Computed values

## YNi3ZnAl [P-62m]
r2SCAN results
net magnetic moment: 0.00 μB/atom

## RbPrO<sub>2</sub> [R-3m]
HSE06 results
remark: 4f levels left out
computed least direct gap: 4.81 eV
computed band gap with spin-orbit coupling: 4.73 eV

## La<sub>3</sub>YO<sub>6</sub> [Ia-3]
r2SCAN results
volume: 17.5 Å³/atom

## Au<sub>2</sub>AsP<sub>2</sub> [C2/m], (1 1 0) slab
r2SCAN results
adsorption energy of whole NH3 in r2SCAN: -1.31 eV

## ScAl(BO<sub>3</sub>)<sub>2</sub> [R-3]
r²SCAN+rVV10 results
formation energy: -3.17 eV/atom

## Ca<sub>4</sub>IrO<sub>6</sub> [R-3c], (11-20) slab
r²SCAN+rVV10 results
work function: 2.99 eV

## TlCr3S5 [C2/m]
HSE06 results
computed least direct gap: 2.00 eV

## ErMoN<sub>2</sub> [Pnma]
r2SCAN results
remark: 4f moments left out
net magnetic moment: 0.00 μB/atom

## ScHfOs<sub>2</sub> [Fm-3m], (2 1 0) slab
r2SCAN results
surface energy: 2.83 J/m2

## NiRuS<sub>4</sub> [P2<sub>1</sub>/c]
r2SCAN results
net magnetic moment: 0.00 μB/atom

## Ga<sub>3</sub>SiCN<sub>3</sub> [P3m1]
HSE06 results
computed band gap: 3.52 eV

## Ba<sub>3</sub>Fe<sub>2</sub>O<sub>6</sub> [P2<sub>1</sub>/c]
HSE06 results
computed band gap: 3.52 eV

## ordered Ga<sub>0.5</sub>Al<sub>0.5</sub>N [Pmc2<sub>1</sub>]
HSE06 results
computed least direct gap: 4.38 eV

## AuInTe<sub>2</sub> [I-42d]
r²SCAN+rVV10 results
density: 7.18 g/cm³
energy above competing phases: 41 meV/atom
cohesive energy: 3.11 eV/atom
states at Fermi level: 0.00 per eV per atom

## BaZnSbF [P4/nmm]
r2SCAN results
formation energy: -2.01 eV/atom

## α-Fe2O3 [R-3c]
r2SCAN results
largest atomic moment: 3.70 μB
magnetisation: 0.00 T
lead of parallel spins over the best other order: -397.9 meV per magnetic atom
lab value: ordered moment = 5 μB (α, corundum, for Fe, approximate, neutron diffraction), saturation magnetisation = 0.00314 T (hematite (α), approximate, weak ferromagnetism)